{"compound": "InNaGeF6", "space_group": "P312, #149", "method": "DFT (r2SCAN)", "ρ_calc [g/cc]": 3.548, "mean distance to the closest neighbouring atom [Å]": 1.968, "a-axis length [Å]": 5.594, "⟨d_NN⟩ (Ge site, 6-fold coordination) [Å]": 1.809}
{"compound": "Ga2InAgBa", "space_group": "Imm2, #44", "method": "DFT (r2SCAN)", "ρ_calc [g/cc]": 6.731, "mean distance to the closest neighbouring atom [Å]": 2.884, "a-axis length [Å]": 4.578, "length of lattice vector b [Å]": 4.595, "⟨d_NN⟩ (Ag site, 5-fold coordination) [Å]": 2.765}
{"compound": "InBi3Se3Te3", "space_group": "R3m, #160", "method": "r2SCAN+D3(BJ)", "ρ_calc [g/cc]": 7.280, "mean distance to the closest neighbouring atom [Å]": 2.948, "a-axis length [Å]": 4.239, "cell length c [Å]": 59.88, "⟨d_NN⟩ (In site, 6-fold coordination) [Å]": 3.000}
{"compound": "AlZnCuNi", "space_group": "F-43m, #216", "method": "DFT (r2SCAN)", "ρ_calc [g/cc]": 7.349, "mean distance to the closest neighbouring atom [Å]": 2.507, "a-axis length [Å]": 5.789, "⟨d_NN⟩ (Ni site, 8-fold coordination) [Å]": 2.507}
{"compound": "HgMgZnS3", "space_group": "Cm", "method": "hybrid DFT (HSE06)", "ρ_calc [g/cc]": 4.689, "mean distance to the closest neighbouring atom [Å]": 2.413, "a-axis length [Å]": 19.74, "length of lattice vector b [Å]": 4.012, "cell length c [Å]": 6.963, "cell angle beta (conventional cell) [°]": 96.76}
{"compound": "SrW2Si2C", "space_group": "P4/mmm", "method": "DFT (r2SCAN)", "ρ_calc [g/cc]": 8.768, "mean distance to the closest neighbouring atom [Å]": 2.357, "a-axis length [Å]": 4.207, "cell length c [Å]": 5.602, "⟨d_NN⟩ (W site, 2-fold coordination) [Å]": 2.103}
{"compound": "ZnTiN2", "space_group": "P3m1", "method": "DFT (r2SCAN)", "ρ_calc [g/cc]": 5.516, "mean distance to the closest neighbouring atom [Å]": 1.984, "a-axis length [Å]": 3.070, "cell length c [Å]": 5.211, "⟨d_NN⟩ (Ti site, 6-fold coordination) [Å]": 2.093}
{"compound": "Ag2ZnSiTe4", "space_group": "I-42m", "method": "DFT (r2SCAN)", "ρ_calc [g/cc]": 5.678, "mean distance to the closest neighbouring atom [Å]": 2.622, "a-axis length [Å]": 6.085, "cell length c [Å]": 12.95, "mean Ag–neighbor distance (4 nearest neighbors) [Å]": 2.766}
{"compound": "Ba2ScO4", "space_group": "I4/mmm", "method": "DFT (r2SCAN)", "ρ_calc [g/cc]": 5.510, "mean distance to the closest neighbouring atom [Å]": 2.254, "a-axis length [Å]": 4.162, "cell length c [Å]": 13.35, "⟨d_NN⟩ (Sc site, 6-fold coordination) [Å]": 2.097}
{"compound": "Sn2AuInNi2", "space_group": "P-4m2, #115", "method": "DFT (r2SCAN)", "ρ_calc [g/cc]": 9.811, "mean distance to the closest neighbouring atom [Å]": 2.633, "a-axis length [Å]": 4.302, "cell length c [Å]": 6.096, "⟨d_NN⟩ (Ni site, 8-fold coordination) [Å]": 2.636}
{"compound": "aluminium monoselenide", "space_group": "C2/m, #12", "method": "r2SCAN+D3(BJ)", "ρ_calc [g/cc]": 3.359, "mean distance to the closest neighbouring atom [Å]": 2.449, "a-axis length [Å]": 10.13, "length of lattice vector b [Å]": 3.752, "cell angle beta (conventional cell) [°]": 105.8, "⟨d_NN⟩ (Al site, 4-fold coordination) [Å]": 2.484}
{"compound": "Hf4CO", "space_group": "P2/m, #10", "method": "DFT (PBEsol)", "ρ_calc [g/cc]": 13.26, "mean distance to the closest neighbouring atom [Å]": 2.252, "a-axis length [Å]": 5.176, "length of lattice vector b [Å]": 3.227, "cell length c [Å]": 5.565, "cell angle beta (conventional cell) [°]": 90.10}